* Ga2CS (space group #160), (11-20)-oriented surface, slab thickness = 3.5 Å: PBE+D3(BJ) (remark: doubtful: it includes the strain energy of another functional's geometry) surface energy σ 0.9 J/m²